| Crystal | Symmetry | Case | Functional | Electronic density of states near the Fermi level (within about 0.4 eV) [states/eV per atom] |
|---|---|---|---|---|
| HfTa5C6 | P-3m1, trigonal | point defect Ta(Hf)×, calculated in a cell of 48 atoms | PBEsol | 0.298 |
| TiW | R3 | V substituting for Ti (12-fold site), 1 in 16 | r2SCAN | 0.977 |